Relaxed structures from a DFT study of Al on Hf's site next to Lu on Hf's site in HfO2 (P21/c)

They can include metastable forms, forms that only their symmetry keeps from distorting, and reference structures, such as a clean host or a free molecule. Many lattices were held, and may come from another functional. Learned potentials proposed many of the starting structures, and made any amorphous part.

A supercell with the defect (1 Al, 46 Hf, 1 Lu and 96 O atoms, charge -1, net moment 1 μB), relaxed in HSE06:
144
Lattice="-4.2489 10.3633 -5.2169 4.2489 10.3633 5.2169 11.0918 -5.1816 -5.2374" pbc="T T T"
Hf 7.732 5.391 -8.931
O 6.175 6.513 -7.965
O 6.645 3.849 -7.736
O 6.641 9.025 -7.727
O 3.389 6.087 -7.058
O 8.478 0.878 -7.041
O 8.48 6.054 -7.049
O 8.464 11.226 -7.035
Hf 5.069 4.973 -6.772
Hf 5.076 10.148 -6.764
Hf 7.3 2.38 -6.318
Hf 2.201 7.559 -6.318
Hf 7.308 7.559 -6.318
O 9.016 -1.725 -6.039
O 3.895 3.474 -6.029
O 9.015 3.47 -6.028
O -1.198 8.645 -6.019
O 9.021 8.64 -6.034
O 3.909 8.652 -6.028
O 10.85 -3.934 -5.355
O 5.734 1.261 -5.351
O 5.743 6.444 -5.355
O 10.853 1.257 -5.344
O 0.655 6.443 -5.308
O 10.848 6.434 -5.35
O 0.629 11.602 -5.34
O 5.672 11.634 -5.343
O 10.863 11.614 -5.345
O 6.212 3.928 -5.124
O 1.109 9.104 -5.103
O 6.218 9.125 -5.122
O 8.046 1.717 -4.44
O 2.955 6.894 -4.428
O 8.047 6.898 -4.429
O -2.181 12.069 -4.422
O 2.968 12.064 -4.448
O 8.057 12.067 -4.447
Al 4.594 12.941 -4.381
Hf 9.748 -2.385 -4.155
Hf 4.646 2.81 -4.154
Hf 9.762 13.174 -4.161
Hf 9.758 2.807 -4.147
Hf -0.456 7.995 -4.131
Hf 4.662 7.994 -4.149
Hf 9.755 8 -4.143
Hf -0.469 13.161 -4.139
Hf 6.866 0.216 -3.709
Hf 11.986 0.219 -3.701
Hf 1.768 5.407 -3.676
Hf 6.875 5.394 -3.702
Hf 11.98 5.394 -3.698
Hf 1.779 10.599 -3.712
Hf 6.838 10.624 -3.705
Hf 11.983 10.582 -3.71
Hf 6.826 15.733 -3.726
O 8.585 -0.876 -3.432
O 3.472 4.303 -3.406
O 8.58 4.289 -3.4
O -1.645 9.48 -3.404
O 3.479 9.491 -3.418
O 8.579 9.506 -3.429
O 3.971 14.398 -3.359
O 8.581 14.669 -3.431
O 5.32 11.837 -2.809
O 5.299 1.341 -2.742
O 10.414 1.339 -2.734
O 0.191 6.515 -2.715
O 5.322 6.527 -2.747
O 10.422 6.519 -2.736
O 0.187 11.67 -2.736
O 10.421 11.707 -2.742
O 5.308 16.915 -2.724
O 5.794 -1.313 -2.499
O 0.657 3.846 -2.476
O 5.79 3.852 -2.521
O 10.889 3.851 -2.494
O 0.67 9.022 -2.491
O 10.894 9.035 -2.511
O 5.778 9.062 -2.508
O 0.633 14.148 -2.478
O 5.893 14.386 -2.338
O 2.506 0.878 -1.818
O 7.613 0.866 -1.842
O 7.611 6.031 -1.812
O 12.737 6.049 -1.829
O 2.507 6.064 -1.812
O 2.498 11.243 -1.82
O 7.599 11.243 -1.825
O 2.57 16.405 -1.786
Hf 9.327 10.151 -1.555
Hf 4.221 -0.219 -1.533
Hf 9.312 4.918 -1.491
Hf -0.899 4.965 -1.513
Hf 4.226 4.959 -1.528
Hf -0.891 10.147 -1.529
Hf 4.211 10.161 -1.545
Hf -0.895 15.333 -1.532
Hf 4.241 15.326 -1.444
Hf 1.321 2.372 -1.082
Hf 6.433 2.371 -1.094
Hf 11.529 2.389 -1.074
Hf 11.548 7.544 -1.102
Hf 1.332 7.562 -1.076
Hf 6.453 7.559 -1.09
Hf 1.316 12.728 -1.078
Hf 6.423 12.733 -1.109
Hf 1.346 17.887 -1.1
O 8.156 3.424 -0.765
O 3.008 3.48 -0.799
O 13.262 3.463 -0.819
O 3.039 8.67 -0.801
O 8.168 8.662 -0.838
O 3.017 13.84 -0.772
O 4.852 6.464 -0.164
O 9.99 6.411 -0.132
O 4.869 11.622 -0.14
O 5.318 3.85 0.046
O 10.446 3.849 0.144
O 0.225 3.923 0.126
O 0.232 9.104 0.124
O 5.357 9.115 0.105
O 10.471 9.105 0.091
O 0.234 14.289 0.126
O 0.241 19.46 0.106
O 5.331 14.28 0.162
O 7.239 6.941 0.741
O 2.073 6.9 0.799
O 12.287 6.888 0.774
O 2.065 12.068 0.808
O 7.179 12.08 0.776
O 2.083 17.253 0.797
Hf 3.806 7.974 1.081
Hf 8.904 7.995 1.066
Hf 3.77 13.167 1.098
Lu 6.045 5.347 1.495
Hf 6.013 10.578 1.514
O 2.606 4.309 1.804
O 2.612 9.477 1.813
O 7.732 9.502 1.796
O 2.603 14.669 1.823
O 4.419 6.531 2.524
O 4.445 11.691 2.486
O 4.938 9.027 2.716
Hf 3.36 10.13 3.684
